DFT results

cubic boron arsenide (No. 216), (110) surface plane, d_slab = 15.2 Å by DFT (PBEsol) → electron affinity χ 4.9 eV
CsCl-type LiPd (Pm-3m), (110) surface, 8.3 Å film by revPBE → density of electronic states g(E) within roughly 0.2 eV on either side of the Fermi level 0.344 states/eV per atom
tetragonal Cu4TiS4 (No. 121) by MACE-MPA-0 (machine-learned potential) → average volume per atom 18 Å3/atom
trigonal ScGe2SbSe5 (No. 156), freestanding sheet, 1 layer thick by rSCAN (remark: doubtful) → electron affinity χ 4.1 eV
trigonal ordered WS1.5Se0.5 (No. 156), I incorporated on the Se sublattice (I_{Se}), substitution level 1/4 by rev-vdW-DF2 → ΔE_sub 1.9 eV
monoclinic Hf6C5N (No. 12), Zr incorporated on the Hf sublattice (Zr_{Hf}) (next to 5 C and 1 N), x_Zr = 8.33% by DFT (PBEsol) → density of electronic states g(E) within roughly 0.4 eV on either side of the Fermi level 0.155 states/eV per atom
ScZnInO4 (Imma), neutral In vacancy, 28-atom cell, from the pure elements by DFT (PBE) → formation enthalpy 7.4 eV
rhombohedral YSc2InN4 (No. 166) by DFT (PBEsol) → heat of formation -1.4 eV per atom